{"formula": "MnNi2Si", "sg": "Fm-3m", "xc": "GGA-PBEsol", "remark": "doubtful: the average over energy may be far from the value at the Fermi level itself, and can even change the other way", "D(E) averaged from about 0.4 eV below to about 0.4 eV above EF [states/eV per atom]": 0.651}
{"formula": "Pd5NiTe6", "sg": "P-3m1", "case": "-2.25% uniaxial strain along [0001]", "xc": "GGA-PBE", "D(E) averaged from about 0.4 eV below to about 0.4 eV above EF [states/eV per atom]": 0.586, "elastic strain energy [meV/atom]": 3.542, "axial stress under uniaxial loading (tensile positive) [GPa]": -2.381}